Computed values

Task: estimate the r2SCAN+U result for CuLa₂MnO₈Sr₂ (C2/m).
Answer: dE_g/dP 6.2 meV/GPa, theoretical volume deformation potential of the band gap a_V -0.88 eV, theoretical a_V (lowest direct gap) -0.90 eV, logarithmic volume derivative of the magnetic moment 0.44 and hydrostatic bulk modulus 143 GPa

Task: estimate the DFT-r2SCAN result for baryte (BaO₄S).
Answer: dE_g/dP 103 meV/GPa, theoretical volume deformation potential of the band gap a_V -5.98 eV, theoretical a_V (lowest direct gap) -5.67 eV and hydrostatic bulk modulus 58.4 GPa
In experiments on BaO4S (Pnma), the bulk modulus is 58.9 GPa (barite, isotropic polycrystal average).